Computed values

* boron nitride (F-43m), (V_N–S_N) defect complex, charge +1, spin 1/2, about Cs symmetry: PBEsol on HSE06 geometries (remark: a lower, rearranged state exists) combined contribution of all boron atoms to the net spin magnetisation 0.80 electrons, combined contribution of all nitrogen atoms to the net spin magnetisation 0.18 electrons, combined contribution of all sulfur atoms to the net spin magnetisation 0.02 electrons